Computed values

| compound | symmetry | case | functional | remark | result |
|---|---|---|---|---|---|
| wurtzite aluminum nitride | P63mc | Pd_Al defect, net spin 1 μB at charge +2 and 2 μB at charge +1 | r²SCAN | one charge would lose its carrier to a band; such barriers missed their lab check, and real ones can be far lower | classical activation energy for hole capture at charge +1, from the CC diagram 0.18 eV; Marcus barrier height for hole trapping at the defect with charge +1 0.18 eV |
| m-hafnia | - | (v_O + v_O) complex, on the O site with 4 Hf neighbours at a mean 2.20 Å and the O site with 4 Hf neighbours at a mean 2.20 Å, net spin 1 μB at charge -1 and 0 μB at charge -2 | HSE06 | the spin is unsure; such barriers missed their lab check, and real ones can be far lower | Eb,n (classical, CC diagram, q = -1 before capture) 0.02 eV; electron capture barrier from Marcus theory (initial charge state -1) 0.02 eV |